orthorhombic magnesium molybdenum nitride Mg3MoN3 in Cmcm, at 600 K
functional: DFT-r2SCAN
third-order anharmonic force in classically sampled thermal configurations as a percent of the harmonic force: 22
four-phonon share of heat-carrying phonon scattering in per cent: 10
percentage of κ_lat carried by phonon coherences: 12